Calculated properties

ZnCd2Se3, (110) film, about 8 Å thick ({21-30} on the underlying hexagonal axes), with S for the outermost Se / DFT-LDA / electron affinity χ: 4.47 eV
Ge3Si (Pmc21), (010) face, 13.7 Å film, hydrogen-capped / rMS-RPBEl / electron affinity χ: 3.39 eV
SrNiF4, (010) film, about 7 Å thick (on the ordered crystal's own axes), with Cl for the outermost F / DFT (PBEsol) / electron affinity χ: 5.75 eV
CdZn4Te5 (I-4), (100) surface, 4.9 Å film / DFT (PBEsol) / electron affinity χ: 3.48 eV
Pt2Hf3Se10 (C2/m), sheet, 1 layer / rVV10 / electron affinity χ: 4.80 eV
CoLaN3 (P-1), (100) face, 4.0 Å film / BLYP / electron affinity χ: 2.29 eV
UTi2O6 (C2/m), (110) surface, 10.3 Å film / DFT (r2SCAN) / electron affinity χ: 3.79 eV
GaMoO4F (P4/nmm), (001) surface, 8.0 Å film / DFT (PBEsol) / electron affinity χ: 4.95 eV
Bi2OS2 (C2/m), sheet, 1 layer / r2SCAN+D3(BJ) / electron affinity χ: 3.20 eV
MoWSSe3 (P2/m), sheet, 1 layer / optB86b-vdW (remark: doubtful) / electron affinity χ: 3.79 eV
CsBr (caesium bromide), (10-10) film, about 13 Å thick / DFT-LDA / electron affinity χ: 0.70 eV
SnAuLa (F-43m), (110) face, 4.9 Å film / hybrid DFT (HSE06) / electron affinity χ: 2.74 eV
Sc2YN3 (P4/nmm), (100) face, 8.2 Å film / hybrid DFT (HSE06) / electron affinity χ: 2.58 eV
Zn2MgSe2Te (Imm2), (100) face, 8.3 Å film / HLE17 / electron affinity χ: 4.23 eV
Cd3Hg2SeTe4 (Imm2), (100) surface, 9.1 Å film / DFT (PBEsol) / electron affinity χ: 4.18 eV
Al2GaInP2Sb2 (Cm), (010) face, 4.1 Å film / DFT (r2SCAN) / electron affinity χ: 3.62 eV
half-Heusler IrTaGe, (110) face, 8.4 Å film / hybrid DFT (HSE06) / electron affinity χ: 4.31 eV
UBi2O6 (P-3m1), (10-11) surface, 9.5 Å film / DFT (PBEsol) / electron affinity χ: 4.57 eV
Mg4SeTe3 (R3m), (11-20) surface, 11.2 Å film / HSEsol / electron affinity χ: 3.19 eV
Ge6SiC (Cm), (010) surface, 9.4 Å film / HISS / electron affinity χ: 4.50 eV
Y2Te3 (yttrium sesquitelluride) (Fddd), (010) face, 12.1 Å film / DFT (r2SCAN) / electron affinity χ: 4.06 eV
InTaO4 (C2/m), (001) surface, 13.2 Å film / DFT (PBEsol) / electron affinity χ: 6.01 eV
half-Heusler RhTiSb, (110) face, 4.3 Å film / DFT-LDA / electron affinity χ: 4.41 eV
Pt3TeS4Se (R3), sheet, 2 layers / rMS-RPBEl (remark: doubtful) / electron affinity χ: 3.78 eV
Ge2Bi2Se5 (Cm), (010) surface, 8.6 Å film / r2SCAN+rVV10 / electron affinity χ: 4.38 eV
GaTlO2 (Ima2), (010) face, 4.0 Å film / HISS / electron affinity χ: 2.71 eV
GaCrAg2F8 (Cmmm), (010) face, 7.6 Å film / DFT-LDA / electron affinity χ: 5.46 eV
Na2UO4 (Pbam), (100) surface, 14.2 Å film / hybrid DFT (HSE06) / electron affinity χ: 3.10 eV
Hg2MgTe3 (Cc), (010) face, 20.6 Å film / hybrid DFT (HSE06) / electron affinity χ: 4.18 eV
Cs2GeBr6 (Fm-3m), (110) face, 11.3 Å film / HSE03 / electron affinity χ: 4.95 eV
ZnCdMgSe3 (P63mc), (10-10) face, 10.8 Å film / hybrid DFT (HSE06) / electron affinity χ: 3.78 eV
AuSrAs (P-6m2), (11-20) face, 4.4 Å film / HSE12s (remark: doubtful: this k-mesh is coarse for a metal) / electron affinity χ: 2.85 eV